Calculated properties

Calculations on LaTe2S in Cmcm with optB86b-vdW yield a density of 6.22 g/cm³, an energy above the convex hull of competing phases of -12 meV/atom and a N(E$_{F}$) of 0.18 per eV per atom. Calculations on Nd$_{2}$MgSiO$_{6}$ in No. 225 (nonmagnetic calculation) with GGA-PBE yield a density of 6.66 g/cm³. With rev-vdW-DF2, we obtain for LiSn$_{2}$P$_{2}$ in No. 166 a density of 4.64 g/cm³, an energy above the convex hull of competing phases of 7 meV/atom and a N(E$_{F}$) of 0.32 per eV per atom. With r2SCAN meta-GGA, we obtain for Ga$_{2}$ZrTe$_{4}$ in No. 164 a density of 5.47 g/cm³ and an energy above the convex hull of competing phases of 6 meV/atom.